DFT results

formula, symmetry, method, remark, ΔH_mix from the R-3m end members Sb and Ge [meV atom⁻¹]
Ge5Sb3, Pm-3m, DFT-r2SCAN, doubtful: the cell and its end members may not have kept one structure, 42.87